Calculations on an O atom (neighbours Zn at 2.00 Å (which has 4 O), Zn at 2.05 Å (4 O), In at 2.11 Å (6 O), In at 2.15 Å (5 O)) in low-density a-InGaZnO₄ model with ρ = 4.75 g·cm⁻³ (defect-free, quenched sample 6, 1 eV broadening, energy scale calibrated to ZnO's measured peak) with r2SCAN with half a core hole (remark: such values missed their lab check; a learned potential made the glass) yield a leading-edge position of the O K-edge XAS at σ_abs = 0.25 Mb of 531.65 eV, a centre of gravity of the oxygen K-edge X-ray absorption spectrum over 528–548 eV of 538.75 eV, a location of the 1st of 3 maxima in the O K-edge absorption cross-section of 533.8 eV, an energy of the 2nd of 3 peaks in the O K-edge XANES of 537.8 eV and an oxygen K-edge NEXAFS peak position (3rd peak out of 3) of 541.2 eV.

Calculations on an O atom (neighbours In at 2.15 Å (which has 5 O), In at 2.15 Å (6 O), In at 2.15 Å (5 O)) in amorphous oxide of In and Ga in the atomic ratio 1:1 (defect-free, quenched sample 6, 1 eV broadening, energy scale calibrated to ZnO's measured peak) with r2SCAN with a full core hole (remark: such values missed their lab check; a learned potential made the glass) yield a leading-edge position of the O K-edge XAS at σ_abs = 0.25 Mb of 531.65 eV, a centre of gravity of the oxygen K-edge X-ray absorption spectrum over 528–548 eV of 537.84 eV, a location of the 1st of 3 maxima in the O K-edge absorption cross-section of 533.3 eV, an energy of the 2nd of 3 peaks in the O K-edge XANES of 536.3 eV and an oxygen K-edge NEXAFS peak position (3rd peak out of 3) of 538.3 eV.

With LAK with a full core hole on r2SCAN geometries, we obtain for an O atom (neighbours Ga at 1.86 Å (which has 4 O), Ga at 2.03 Å (5 O), Ga at 2.13 Å (5 O), Ga at 2.17 Å (5 O)) in amorphous oxide of In and Ga in the atomic ratio 1:5 (defect-free, quenched sample 1, 1 eV broadening, energy scale calibrated to ZnO's measured peak) (remark: such values missed their lab check; a learned potential made the glass) a leading-edge position of the O K-edge XAS at σ_abs = 0.25 Mb of 532.75 eV, a centre of gravity of the oxygen K-edge X-ray absorption spectrum over 528–548 eV of 538.70 eV, a location of the 1st of 4 maxima in the O K-edge absorption cross-section of 534.5 eV, an energy of the 2nd of 4 peaks in the O K-edge XANES of 538.3 eV, an oxygen K-edge NEXAFS peak position (3rd peak out of 4) of 540.8 eV and an O K-edge XAS peak position (4th of 4 peaks) of 545.8 eV.

With LAK with a full core hole on r2SCAN geometries, we obtain for an O atom (neighbours Zn at 1.99 Å (which has 4 O), Zn at 2.02 Å (5 O), Zn at 2.06 Å (4 O), In at 2.22 Å (6 O)) in amorphous In-Ga-Zn oxide (In:Ga:Zn = 2:1:1) (defect-free, quenched sample 6, 1 eV broadening, energy scale calibrated to ZnO's measured peak) (remark: such values missed their lab check; a learned potential made the glass) a leading-edge position of the O K-edge XAS at σ_abs = 0.25 Mb of 532.00 eV, a centre of gravity of the oxygen K-edge X-ray absorption spectrum over 528–548 eV of 538.44 eV, a location of the 1st of 3 maxima in the O K-edge absorption cross-section of 534.0 eV, an energy of the 2nd of 3 peaks in the O K-edge XANES of 537.5 eV and an oxygen K-edge NEXAFS peak position (3rd peak out of 3) of 543.3 eV.